Computed values

With hybrid DFT (HSE06), we obtain for a neutral N vacancy defect (next to 3 Nb and 3 Ti) in titanium niobium tungsten nitride TiNbWN₃ (P3m1) (24-atom supercell, referenced to the pure elements) (remark: doubtful: it includes the strain energy of another functional's geometry) a formation energy of 4.49 eV. Calculations on Na₂CdSTe(112̄0) surface (P3m1) (9.1 Å thick film) with MS-PBEl yield an electron affinity of 2.50 eV. With DFT (r2SCAN), we obtain for Sb at the As position in strontium rhodium arsenide SrRh₂As₂ (I4/mmm) (1 out of 10) a density of states within about 0.4 eV of the Fermi level of 0.669 states/eV per atom. Calculations on La substituting for Nd in NdRu2Si2 (I4/mmm) (1 in 5) with MACE-MPA-0 (machine-learned potential) yield a substitution energy of -0.05 eV. Calculations on the calcium manganese vanadium oxide CaMn₃V₄O₁₂ (Im3̄) with PBEsol+DMFT yield a largest lasting moment of a d shell in the paramagnet of 3.957 μB and a largest instantaneous moment of a d shell of 4.027 μB. Calculations on CuIn2Bi2 (C2/c) with SOGGA (remark: doubtful) yield a density of states within about 0.4 eV of the Fermi level of 0.382 states/eV per atom. Calculations on the (112̄0) face of sodium yttrium thallium chloride NaYTl₂Cl₆ (R3̄) (7.5 Å thick film) with DFT (r2SCAN) yield an ionization potential of 6.94 eV. With MVS, we obtain for intermetallic Ca₄PdAg (P4/mmm) a density of states within about 0.4 eV of the Fermi level of 0.545 states/eV per atom. With PET-MAD-S 1.6 (machine-learned potential), we obtain for the (110) face of lead tin selenide Pb₄SnSe₅ (C2/m) (8.1 Å thick film) a surface energy of 0.36 J/m². Calculations on the gold zinc germanide Au₅Zn₄Ge (P4/mmm) with DFT (PBEsol) yield a density of states within about 0.4 eV of the Fermi level of 0.247 states/eV per atom. Calculations on the (11-20) surface of Fe2PtNi (R-3m) (7.8 Å film) with DFT (PBEsol) yield a surface energy of 2.28 J/m². Calculations on intermetallic ScRhPtIn(100) surface (I4̄m2) (8.5 Å thick film) with DFT (PBEsol) yield a work function of 4.07 eV. With r2SCAN+SOC, we obtain for LaY₅C₃Se₃ (Cm) (remark: doubtful: it includes the strain energy of another functional's geometry) a formation energy of -1.41 eV per atom. Calculations on a neutral Sn vacancy defect in scandium tin oxide Sc₃SnO (Pm3̄m) (supercell size: 35 atoms) with hybrid DFT (HSE06) yield a density of states within about 0.4 eV of the Fermi level of 0.668 states/eV per atom. With BEEF-vdW, we obtain for Y₈PSe₄S₃ (R3̄m) a density of states within about 0.4 eV of the Fermi level of 0.397 states/eV per atom. With DFT (PBEsol), we obtain for CoPt3Ni2Al5Cd (P1) (far pair) (remark: not the ground state) a density of states within about 0.4 eV of the Fermi level of 0.453 states/eV per atom, a spin polarisation near the Fermi level of -8.49 %, a net spin moment of the cell of 1.727 μB and a largest spin moment on one atom of 0.888 μB. With vdW-DF, we obtain for the (11-20) surface of Sr2IrZn (R3m) (15.1 Å film) a work function of 2.01 eV. With PET-OMat-S (machine-learned potential), we obtain for Ba₁₀Sr₅O₁₃Br₂ (C2/m) (pair in the close arrangement) an interaction energy of the pair (negative for attraction) of 0.407 eV. Calculations on the thallium indium telluride Tl₃In₅Te₄ (P3m1) with DFT (r2SCAN) yield a volume of 33.5 Å³ per atom. Calculations on the (112̄0) face of niobium copper gallium carbide Nb₄CuGaC₂ (P6̄m2) (6.2 Å thick film) with hybrid DFT (HSE06) yield a work function of 3.37 eV. With r2SCAN-L, we obtain for substitutional Ge in face-centered cubic Pd (1 out of 27) a density of states within about 0.4 eV of the Fermi level of 1.526 states/eV per atom. With DFT (r2SCAN), we obtain for Pb₈S₂Te₅Se (P2/m) a volume of 32.0 Å³ per atom. With optB86b-vdW, we obtain for the (100) surface of AuGaSe2 (Pna21) (10.1 Å film) an electron affinity of 4.79 eV. Calculations on the (101̄0) face of magnesium silicide Mg₂Si (P6̄2m) (18.2 Å thick film) with DFT (r2SCAN) yield a mean distance to the nearest neighbour of 2.698 Å, a distance between the film's outermost nuclei of 16.63 Å and a shortest distance between two atoms of 2.571 Å. Calculations on intermetallic YAu₄Sn (P4/mmm) with PET-OMat-S (machine-learned potential) yield a lowest optical phonon at the zone centre (negative if imaginary) of 39.53 cm⁻¹. Calculations on a neutral Si vacancy defect (site 1 of 2) in SnSiGe₂ (C222) (24-atom supercell, referenced to the pure elements) with DFT (r2SCAN) yield a formation energy of 2.67 eV. Calculations on P at the S position (site 2 of 6) in ScAs₃S₆ (P2₁/m) (1 out of 24) with MACE-MPA-0+D3(BJ) (machine-learned potential) yield a substitution energy of 1.15 eV. With DFT (PBEsol), we obtain for Bi at the S position (site 1 of 6) in magnesium cadmium sulfide MgCd₂S₃ (P3m1) (1 out of 18) a net spin moment of the cell of 1 μB and a largest spin moment on one atom of 0.329 μB. With r2SCAN+D3(BJ), we obtain for the ruthenium iodide RuI₃ (P3̄1m) a theoretical band gap of 0.00 eV. Calculations on a neutral As vacancy (5-fold site) in Ca2Cu4GeAs3 (P-4m2) (30-atom cell, from the pure elements) with SCAN+rVV10 (remark: doubtful: it includes the strain energy of another functional's geometry) yield a formation energy of 3.02 eV. With SevenNet-l3i5 (machine-learned potential), we obtain for substitutional Ge in rhombohedral Bi (R3̄m) (1 out of 32) a substitution energy of 0.47 eV. Calculations on the (101̄0) face of magnesium scandium nitride MgSc₂N (P6₃/mmc) (13.9 Å thick film) with DFT (PBEsol) yield a density of states within about 0.2 eV of the Fermi level of 0.951 states/eV per atom.